Simulation summary

Formula; Case; Method; Remark; Defect level (+2/+1) above EV of 4H-SiC [eV]
C on Si's site near the interface of nitrided SiO2 on the polar faces of 4H-SiC; 1.1 Å into the 4H-SiC from interface 2, the C face, (000-1), of 4H-SiC against nitrided SiO2, at a site bonded to 2 C + 2 N; TASK; "one site in one model; includes a wider rearrangement of the stack; its rebonding leaves an atom further out short of a bond; not converged with the cell's size; the same calculation in HSE06 missed its lab check"; 0.64